[HSE12] Ag4Au [No. 71]: density of states within about 0.2 eV of the Fermi level = 0.202 states/eV per atom
[DFT (r2SCAN)] KGaBr6 [P1], -1% uniaxial strain along [001] (remark: doubtful): hole mass (harmonic mean over directions) = 3.005 m_e